aqueous conversion of [Ru(C2H3O2)2(OH)(H2O)3] (octahedral, doublet, ligand bound by 2 carboxyl O) to [Ru(C2H3O2)2(OH)(H2O)] (octahedral, doublet, ligand bound by 4 carboxyl O), balanced by liquid water; ligand, in any protonation state: acetate by LC-ωPBE-D3(BJ)/SMD//B3LYP-D4 with no outer waters (remark: not checked against measurements) => ΔG°(25 °C) 16.5 kJ mol⁻¹
Zn2SnO4 [P4122], F on O's site, on the 8d site with 3 Zn + 1 Sn neighbours at a mean 2.04 Å by HSE06 + a hydrogenic model with r2SCAN's band mass (remark: the host's gap may be too narrow; this method missed its lab check) => transition level ε(0/+1) measured from the VBM 3.28 eV, transition level ε(0/+1) measured down from the CBM 0.03 eV
single W adatom on the Cu(100) surface alloy with 25 at.% Co in the outermost layer by transition-state theory on PBEsol (remark: not checked against measurements; a lower route may have been missed; a lower site may have been missed; the adatom is metastable, as it's lower once it enters or rearranges the surface; probably depends on the cell's size; functionals disagree on its spin; the added element's arrangement is assumed; the prefactor is assumed, and may be tenfold off) => single-path rate of place exchange between adatom and surface atom at 25 °C 17000 s⁻¹, single-path rate of place exchange between adatom and surface atom at 100 °C 1.1e+06 s⁻¹, single-path rate of place exchange between adatom and surface atom at 250 °C 1.5e+08 s⁻¹, single-path rate of place exchange between adatom and surface atom at 400 °C 2.3e+09 s⁻¹
InGaZnO$_{4}$ in the amorphous state, O atom (bonded to 1 In and 2 Ga; 3.58 Å from the defect) at an O vacancy holding one H (charge -1; as H on metal; the missing O was bonded to 1 In and 2 Ga; nearest metals Ga at 1.7 Å, Ga at 1.8 Å, In at 2.4 Å, Zn at 2.8 Å and Zn at 3.2 Å) by r²SCAN (remark: such values missed their lab check; a learned potential made the glass; metals trap two of the electrons, and in HSE06 such forms are almost never as stable as charge +1) => C_Q(¹⁷O) 5.88 MHz, electric field gradient asymmetry parameter 0.10
one Se atom + pristine 1L-MoS$_{2}$ (1H phase, no substrate) by transition-state theory on RPBE-D3(0) on r2SCAN+rVV10 geometries (remark: not checked against measurements; bonds of the sheet break open; the guest pulls one of the sheet's atoms from its place; the atom probably desorbs more easily than it passes; rough, by a factor of ten or more; no tunnelling) => decadic logarithm of the rate coefficient in s⁻¹ for surmounting the through-sheet barrier from the landing site at 25 °C -101.5, decadic logarithm of the rate coefficient in s⁻¹ for surmounting the through-sheet barrier from the landing site at 400 °C -38.6
amorphous multicomponent oxide with In, Ga and Zn cations in a mole ratio of 3:2:1, In atom (bonded to 6 O at 2.10 to 2.22 Å), defect-free, quenched sample 7 by r²SCAN (remark: such values missed their lab check, which had only other elements; a learned potential made the glass; the sign means little, as η is near 1) => ¹¹⁵In C_Q -127 MHz, electric field gradient asymmetry parameter 0.96
monoclinic HfO$_{2}$, Fe at an interstitial site, in its lowest form at each charge by HSE06 (remark: the supercell may bias an open shell's anisotropy; not checked against measurements) => thermodynamic transition level ε(+2/+1) relative to the valence band maximum at a hydrostatic volumetric strain of -1.5% 3.452 eV, thermodynamic transition level ε(+2/+1) relative to the valence band maximum at a hydrostatic volumetric strain of +1.5% 3.471 eV, ε(+2/+1) − E$_{VBM}$ at -2% biaxial (001) strain 3.484 eV, ε(+2/+1) − E$_{VBM}$ at +2% biaxial (001) strain 3.489 eV, Fermi level above E$_{V}$ at which the stable charge state changes between +2 and +1, at -1% strain under uniaxial stress along [100] 3.495 eV, Fermi level above E$_{V}$ at which the stable charge state changes between +2 and +1, at +1% strain under uniaxial stress along [100] 3.413 eV
amorphous Al$_{2}$O$_{3}$ on an amorphous In$_{3}$GaZn$_{2}$O$_{8}$ substrate, Al atom (bonded to 4 O at 1.78 to 1.89 Å; 1.9 Å from the defect's centre; 2.9 Å into the amorphous Al2O3 from the interface) at an O vacancy (charge 0; 3.3 Å into the amorphous Al2O3 from the interface) in a stack by r2SCAN ΔSCF on HSE06 geometries (remark: atoms' shifts narrowly missed their lab check; one small model of the interface; the frozen core made Al's shifts 12% off in test molecules) => defect-induced shift in the Al 2p binding energy of the same atom -0.62 eV